Simulation summary

| crystal | space group | theory | average vibrational frequency of the strontium atoms [1/cm] | average vibrational frequency of the iridium atoms [1/cm] | average vibrational frequency of the phosphorus atoms [1/cm] |
|---|---|---|---|---|---|
| SrIr2P2 | P3221 | r2SCAN meta-GGA | 130 | 134 | 358 |